DFT results

1. barium indium oxide Ba4In6O13 (space group Iba2): DFT (r2SCAN) upper-bound estimate of the polarization reversal barrier E_b 36.5 meV per atom, polar double-well depth (upper bound) -23.9 meV per atom, upper bound on the theoretical polarization switching field 64.2 MV/cm, excess energy of the non-polar reference phase over the polar crystal 17.1 meV per atom
2. lanthanum phosphide LaP7 (space group P21/c): HSE06+SOC intrinsic Seebeck coefficient along the direction of highest electrical conductivity at 900 K -608 μV K⁻¹, intrinsic thermopower along the second most conductive direction at 900 K 199 μV K⁻¹, intrinsic thermopower along the third most conductive direction at 900 K -108 μV K⁻¹
3. IrSe2F (space group C2/m), 300 K: DFT (r2SCAN) lattice thermal conductivity along the a axis 20 W/(m K), phonon thermal conductivity along b 10 W/(m K), κ_lat (c axis) 16 W/(m K)
4. AuSiP (space group R3m): DFT (r2SCAN) (remark: signs depend on the cell's orientation) Pockels coefficient r33 1.04 pm/V, Pockels coefficient r22 -0.17 pm/V, Pockels coefficient r13 0.16 pm/V, Pockels coefficient r51 0.12 pm/V